DFT results

| crystal | space group | theory | ΔE$_{f}$ [eV atom⁻¹] |
|---|---|---|---|
| Nb$_{4}$MoWC$_{2}$N$_{4}$ | #8 | DFT-LDA | -1.12 |